{"compound": "NbCrMo4", "space_group": "P2/m", "method": "HSE06", "calculated band gap [eV]": 0.00}
{"compound": "Ba3Mg2As4", "space_group": "C2/m", "method": "r2SCAN", "calculated band gap [eV]": 0.00}
{"compound": "Au5Zn2Al2", "space_group": "C2/m", "system": "(001) facet, 10.4 Å film", "method": "TM", "calculated band gap [eV]": 0.00}
{"compound": "LaRh2Zn5", "space_group": "Immm", "method": "r²SCAN+D3(BJ)", "calculated band gap [eV]": 0.00}